At the PBEsol level, the Mn_Sc substitutional defect at the Al3Sc(111)/Ti(0001) coincidence-lattice interface (area per solute 0.87 nm², surface cell ratio 1:4, relative rotation 0°, residual Ti strain -1.6% / -1.6%) (remark: the same calculation in r2SCAN missed its lab check; an idealized interface, with no sites tried inside the Ti; the conductor would break within itself first) shows a Rice-Wang embrittlement energy per solute atom, signed negative for embrittlers and positive for cohesion enhancers, solute ending up on the Ti fracture surface of 2.45 eV.